Computed values

With r²SCAN+U, we obtain for CuSeF6 (P-1, No. 2) an electrons per atom (filled shells, Cu 3d) of 9.1, a band centre from the valence band top (filled shells, Cu 3d) of -3.76 eV, an electrons per atom (filled shells, Se 4p) of 1.6, a band centre from the valence band top (filled shells, Se 4p) of -7.04 eV, an electrons per atom (filled shells, F 2p) of 5.5 and a band centre from the valence band top (filled shells, F 2p) of -3.88 eV. With DFT (r2SCAN), we obtain for Zr2FeAu (P4/mmm, No. 123) an electrons per atom (filled shells, Zr 4d) of 3.1, a band centre from the Fermi level (filled shells, Zr 4d) of -2.23 eV, an electrons per atom (filled shells, Fe 3d) of 6.8, a band centre from the Fermi level (filled shells, Fe 3d) of -2.02 eV, an electrons per atom (filled shells, Au 5d) of 9.5 and a band centre from the Fermi level (filled shells, Au 5d) of -5.32 eV. Calculations on Sc5Bi4Te (I4/m, No. 87) with r²SCAN+rVV10 yield an electrons per atom (filled shells, Te 5s) of 1.7, a band centre from the Fermi level (filled shells, Te 5s) of -12.65 eV, an electrons per atom (filled shells, Te 5p) of 4.7 and a band centre from the Fermi level (filled shells, Te 5p) of -4.34 eV. With DFT (r2SCAN), we obtain for La2Rh2Ag (P4/mbm, No. 127) an electrons per atom (filled shells, Ag 4d) of 9.8 and a band centre from the Fermi level (filled shells, Ag 4d) of -4.91 eV. With r²SCAN+rVV10, we obtain for RbOsOCl4 (C2/m, No. 12) an electrons per atom (filled shells, Cl 3p) of 5.4 and a band centre from the valence band top (filled shells, Cl 3p) of -2.67 eV. With DFT (r2SCAN), we obtain for RhPd2Cu5 (I4/mmm, No. 139) an electrons per atom (filled shells, Rh 4d) of 8.6, a band centre from the Fermi level (filled shells, Rh 4d) of -2.14 eV, an electrons per atom (filled shells, Pd 4d) of 9.5, a band centre from the Fermi level (filled shells, Pd 4d) of -2.58 eV, an electrons per atom (filled shells, Cu 3d) of 9.8 and a band centre from the Fermi level (filled shells, Cu 3d) of -2.32 eV. With r²SCAN+U, we obtain for Cu3WO6 (Pa-3, No. 205) an electrons per atom (filled shells, Cu 3d) of 9.2, a band centre from the valence band top (filled shells, Cu 3d) of -3.20 eV, an electrons per atom (filled shells, W 5d) of 3.0, a band centre from the valence band top (filled shells, W 5d) of -4.45 eV, an electrons per atom (filled shells, O 2p) of 5.0 and a band centre from the valence band top (filled shells, O 2p) of -3.06 eV. Calculations on SiHTe (C2/m, No. 12) with r²SCAN+rVV10 yield an electrons per atom (filled shells, Si 3p) of 2.6, an electrons per atom (filled shells, H 1s) of 1.0, a band centre from the valence band top (filled shells, H 1s) of -5.03 eV, an electrons per atom (filled shells, Te 5s) of 1.8, a band centre from the valence band top (filled shells, Te 5s) of -10.73 eV and an electrons per atom (filled shells, Te 5p) of 4.3. With DFT (r2SCAN), we obtain for Sc4Co4Ge7 (I4/mmm, No. 139) an electrons per atom (filled shells, Ge 4p) of 3.0 and a band centre from the Fermi level (filled shells, Ge 4p) of -3.44 eV. With DFT (r2SCAN), we obtain for ZrNb2Co (P2_1/m, No. 11) an electrons per atom (filled shells, Zr 4d) of 3.1, a band centre from the Fermi level (filled shells, Zr 4d) of -1.92 eV, an electrons per atom (filled shells, Nb 4d) of 4.3, a band centre from the Fermi level (filled shells, Nb 4d) of -2.15 eV, an electrons per atom (filled shells, Co 3d) of 7.8 and a band centre from the Fermi level (filled shells, Co 3d) of -2.38 eV. Calculations on CeGdPt6 (P4/mmm, No. 123) with DFT (r2SCAN) yield an electrons per atom (filled shells, Ce 5d) of 2.7, a band centre from the Fermi level (filled shells, Ce 5d) of -3.76 eV, an electrons per atom (filled shells, Ce 4f) of 1.0, a band centre from the Fermi level (filled shells, Ce 4f) of -2.04 eV, an electrons per atom (filled shells, Gd 5d) of 2.2 and a band centre from the Fermi level (filled shells, Gd 5d) of -3.51 eV. Calculations on AcCrO4 (I4_1/amd, No. 141) with r²SCAN+U yield an electrons per atom (filled shells, O 2p) of 4.7 and a band centre from the valence band top (filled shells, O 2p) of -3.91 eV.